[r2SCAN+rVV10] trigonal NiCuAl3 (No. 156), partner: Al(111): work of adhesion to Al(111) by r2SCAN+rVV10 = 2.34 J/m², wetting ratio with Al(111) by r2SCAN+rVV10 = 1.07